GdTaO4 (space group P2/c) by r2SCAN (on a learned potential's structures, which DFT didn't relax again where its forces were small, with any size correction from that potential's own relaxations) (remark: here with no correction for the supercell's size) => O vacancy migration barrier along the lowest-energy path 0.93 eV
Sr6NbO8 (space group Fm-3m) by r2SCAN (on a learned potential's structures, which DFT didn't relax again where its forces were small, with any size correction from that potential's own relaxations) (remark: here with no correction for the supercell's size) => O vacancy migration barrier along the lowest-energy path 2.11 eV
CaB2O4 (calcium metaborate) (space group P2_1/c), ion: O, by: vacancy, directions: 1 by r2SCAN (on a learned potential's structures, which DFT didn't relax again where its forces were small, with any size correction from that potential's own relaxations) => O vacancy migration barrier along the lowest-energy path 0.55 eV
NbCuO3 (space group C2/m), ion: O, by: vacancy, directions: 1 by r2SCAN+U (on a learned potential's structures, which DFT didn't relax again where its forces were small, with any size correction from that potential's own relaxations) => O vacancy migration barrier along the lowest-energy path 1.15 eV
SnTiO4 (space group P-42_1m), ion: O, by: vacancy, directions: 1 by r2SCAN+U (on a learned potential's structures, which DFT didn't relax again where its forces were small, with any size correction from that potential's own relaxations) => O vacancy migration barrier along the lowest-energy path 1.18 eV
Na2NiSnO4 (space group P2/m), ion: O, by: vacancy, directions: 1 by r2SCAN+U (on a learned potential's structures, which DFT didn't relax again where its forces were small, with any size correction from that potential's own relaxations) => O vacancy migration barrier along the lowest-energy path 1.83 eV
LiLa3MnO7 (space group P21/m) by r2SCAN+U (on a learned potential's structures, which DFT didn't relax again where its forces were small, with any size correction from that potential's own relaxations) (remark: here with no correction for the supercell's size) => O vacancy migration barrier along the lowest-energy path 0.77 eV
Na6Ni3MnSb2O12 (space group P2) by r2SCAN+U (on a learned potential's structures, which DFT didn't relax again where its forces were small, with any size correction from that potential's own relaxations) (remark: here with no correction for the supercell's size) => O vacancy migration barrier along the lowest-energy path 2.42 eV
orthorhombic CoLa2O4, ion: O, by: vacancy, directions: 1 by r2SCAN (on a learned potential's structures, which DFT didn't relax again where its forces were small, with any size correction from that potential's own relaxations) (remark: here with no correction for the supercell's size) => O vacancy migration barrier along the lowest-energy path 0.76 eV
Ba3Hf2O7 (space group I4/mmm) by r2SCAN (on a learned potential's structures, which DFT didn't relax again where its forces were small, with any size correction from that potential's own relaxations) => O vacancy migration barrier along the lowest-energy path 0.81 eV
TaFeBa4O8 (space group Cmmm) by r2SCAN (on a learned potential's structures, which DFT didn't relax again where its forces were small, with any size correction from that potential's own relaxations) (remark: here with no correction for the supercell's size) => O vacancy migration barrier along the lowest-energy path 1.13 eV
SnTi2O6 (space group P-31m) by r2SCAN (on a learned potential's structures, which DFT didn't relax again where its forces were small, with any size correction from that potential's own relaxations) => O vacancy migration barrier along the lowest-energy path 1.25 eV
trirutile-type magnesium bismuthate, ion: O, by: vacancy, directions: 1 by r2SCAN (on a learned potential's structures, which DFT didn't relax again where its forces were small, with any size correction from that potential's own relaxations) => O vacancy migration barrier along the lowest-energy path 0.82 eV
Ga2Y4O9 (space group P2_1/c) by r2SCAN (on a learned potential's structures, which DFT didn't relax again where its forces were small, with any size correction from that potential's own relaxations) => O vacancy migration barrier along the lowest-energy path 0.94 eV